First-principles data

When Fe2Ga2S5 in P6_3/mmc, #194 is calculated with rev-vdW-DF2, the density of states within about 0.4 eV of the Fermi energy is 0.421 states/eV per atom.
We ran DFT-PBEsol on Y4Ga5Ge in C2/m, #12 and found that its atomic volume is 21.1 Å³/atom.
In the lab, Y2O3 (Ia-3) at ambient pressure shows a band gap of 5.6 eV (approximate value). When Gd2S3-type Y2O3 (10 GPa) is calculated with DFT-PBEsol, the calculated bandgap is 2.56 eV.
When FeTeCl7 in P1, #1 (2 GPa) is calculated with r2SCAN0, the magnetic moment is 0.56 Bohr magnetons per atom.
When SrNiYTaO6 in F-43m, #216 is calculated with PBEsol+U (remark: doubtful), the harmonic average of the effective mass of holes over crystal directions is 0.646 m₀.
When NbTa4Mo in C2/m, #12 is calculated with DFT-r2SCAN, the average Ta-site bond length (8 nearest neighbors) is 2.852 Å.
We ran DFT-PBEsol on KTlO in C2/m, #12 ([010] axis strained uniaxially by -2.4%) (remark: without LO-TO splitting) and found that its highest optical phonon frequency at Γ is 361 cm⁻¹.
When RbAu2PSe4 in I222, #23 (+2.25% equibiaxial strain in (001)) is calculated with PET-MAD-S 1.6 (machine-learned potential), the E(ε) − E(0) is 4.477 meV/atom and the average in-plane normal stress (+ tensile, − compressive) is 1.072 GPa.
When Na2SeO4 in Cmcm, #63 ([010] axis strained uniaxially by +1.5%) is calculated with DFT-r2SCAN, the maximum first-shell bond length around oxygen is 1.664 Å and the average Poisson strain is -0.311 %.
We ran DFT-HSE06 on VPSe in Immm, #71 (+2.25% equibiaxial strain in (001)) and found that its magnetic moment is 0.30 Bohr magnetons per atom.
When In2Al3P5 in R3m, #160 is calculated with SevenNet-l3i5+D3(BJ) (machine-learned potential), the wavenumber of the lowest-lying optical phonon at the Brillouin zone centre (negative if imaginary) is 42.92 cm⁻¹.
We ran PET-OMat-S (machine-learned potential) on Fe2NiB in Pnma, #62 and found that its atomic volume is 9.7 Å³/atom.
When Mn2NiAl2B2 in Cmmm, #65 is calculated with PBEsol+DMFT, the largest lasting magnetic moment of any d shell in the paramagnetic regime is 0.378 Bohr magnetons, the max. instantaneous d moment is 1.869 Bohr magnetons and the mass enhancement m*/m is 1.480.
We ran DFT-r2SCAN on MgCdZnSe3 in Imm2, #44 and found that its bulk elastic modulus is 55 GPa.
When Ga4Al3InAs6Bi2 in Cm, #8 is calculated with DFT-HSE06, the formation energy from the elements is -0.34 eV per atom.
When CrInTe4 in P2/m, #10 ([010] axis strained uniaxially by -4.5%) is calculated with SevenNet-l3i5 (machine-learned potential), the atomic volume is 29.1 Å³/atom.
When Mn2CoSi3 in Cmmm, #65 is calculated with DFT-PBEsol (remark: not the ground state), the atomic volume is 13.0 Å³/atom.
We ran OFR2 on FePdS2 in P-6m2 (on the lattice of VPdS2) and found that its density of states within about 0.2 eV of the Fermi energy is 0.691 states/eV per atom, its average Fermi velocity is 3.064 10⁵ m/s, its spin polarisation near the Fermi level is 14.33 % and its maximum spin magnetic moment on a single atom is 2.091 Bohr magnetons.
When MgHgBe2Te4 in R3m is calculated with DFT-r2SCAN, the atomic volume is 28.3 Å³/atom.
When V3GeN in Cmcm, #63 is calculated with DFT (LDA) (remark: doubtful: it includes the strain energy of another functional's geometry), the formation energy from the elements is -0.95 eV per atom.
When Y2IrZn in P4/mmm, #123 is calculated with DFT-HSE06, the density of states within about 0.2 eV of the Fermi energy is 0.529 states/eV per atom, the C11 is 73.58 GPa, the C12 is 119.6 GPa, the C13 is 60.56 GPa, the C33 is 90.99 GPa and the C44 is 47.90 GPa.
When MgCd3O4 in Cmmm, #65 (ordered Imma structure) is calculated with SevenNet-0 (machine-learned potential), the atomic volume is 12.8 Å³/atom.
We ran BEEF-vdW on Ta4Ag in I4/m, #87 and found that its atomic volume is 18.4 Å³/atom.
We ran HSE06+D3 on Ge2H4O2SSe in Pc, #7 (1 GPa) and found that its calculated bandgap is 3.28 eV.